First-principles data

formula; symmetry; case; theory; remark; result; experiment
MgLaNi2Ga2; P-3m1; +2.4% isotropic strain within the (0001) plane; DFT-r2SCAN; -; perpendicular strain ε_⊥ along the (0001) normal -1.380 %; -
Cr3Ni2; P4/mmm; -; DFT-PBEsol; doubtful; ΔH_f 0.25 eV atom⁻¹; -
C6I2N4Se2; P21/c; P = 6 GPa; rVV10; -; density of states within about 0.4 eV of the Fermi energy 0.177 states/eV per atom; -
ordered As2S1.5Te1.5; -; two-dimensional (2D) nanosheet, under an in-plane biaxial strain of +3%; DFT-PBEsol; doubtful; CBM depth below vacuum 5.38 eV; -
BaCaTi2O6; Pmm2; on the lattice of BaSrTi2O6; MACE-MPA-0+D3(BJ) (machine-learned potential); without LO-TO splitting; top zone-centre optical mode 785 1/cm; -
SrGeBr6; Fm-3m; -; r2SCAN-L; -; atomic volume 41.6 Å³/atom; -
Zr4N3; R3m; -0.8% biaxial strain in the (0001) plane; DFT (LDA); -; "E(ε) − E(0) 2.121 meV per atom; ⟨σ_∥⟩ (tension positive) -3.678 GPa"; -
YRh2B2C; I4/mmm; -; DFT-r2SCAN; -; atomic volume 12.2 Å³/atom; -
CdSnSeTe; -; two-dimensional (2D) nanosheet, under an in-plane biaxial strain of -1%; WC; doubtful; CBM depth below vacuum 4.52 eV; -
C4H10N4O2; P-1; P = 4 GPa; rVV10; doubtful: the cell isn't fully relaxed; hole effective mass (harmonic mean over directions) 5.816 m₀; -
Sc3RuCoAl3Ga; Pm; Pm order with 67% unlike pairs; DFT-PBEsol; -; atomic volume 16.4 Å³/atom; -
Pt5Ni; P4/mmm; AFM, alternating (100) planes; DFT-PBEsol; doubtful: differences from other cells or methods may come from unequal k-meshes, smearings or other settings; total energy relative to the FM-initialised calculation -22.34 meV per Ni atom; -
HgZn3S4; P3m1; +1% biaxial strain in the (0001) plane; evGW0@r2SCAN; -; computed min. direct gap 2.056 eV; -
Li2BaAsP; I4mm; -; SCAN+rVV10; -; atomic volume 20.7 Å³/atom; -
Be2Zn3SSe4; I-4m2; -; DFT-PBEsol; -; ΔH_f -0.73 eV atom⁻¹; -
ZnAl2GeN4; I-42m; -; DFT-r2SCAN; -; ΔH_f -0.96 eV atom⁻¹; -
Y2Ir2Co; Immm; P = 15 GPa; SevenNet-l3i5 (machine-learned potential); -; atomic volume 17.8 Å³/atom; -
Ni8N; Fm-3m; -; DFT-PBEsol; -; bulk modulus 227 GPa; -
gamma-PbGe4O9; -; ε_[100] = +3.6%, uniaxial; DFT-PBEsol; -; "E(ε) − E(0) 5.985 meV per atom; σ_uniaxial (tensile > 0) 4.219 GPa"; -
TiNi3SiGe; P-6m2; -; rSCAN; -; ΔH_f -0.21 eV atom⁻¹; -
In2Al6P5As3; P3m1; -; DFT-r2SCAN; -; "lattice constant a 3.985 Å; unit-cell parameter c 26.29 Å; density 3.541 g/cc; nearest-neighbor distance averaged over all atoms 2.415 Å"; -
C7H8N4O; P21; -; r2SCAN+D3(BJ); -; atomic volume 9.2 Å³/atom; -
Ce2O3; P-3m1; -; DFT-PBEsol; -; "lattice constant a 3.789 Å; unit-cell parameter c 5.933 Å; density 7.389 g/cc; nearest-neighbor distance averaged over all atoms 2.357 Å; shortest O–X distance (X in the first shell) 2.290 Å; longest O bond length in the first coordination shell 2.622 Å"; a = 3.889, c = 6.054 Å (hexagonal, precipitate in Ti alloy), density 6.861 g/cm³ (hexagonal)
CaAlCl5; C2/c; -; DFT-HSE06; doubtful: it includes the strain energy of another functional's geometry; ΔH_f -1.95 eV atom⁻¹; -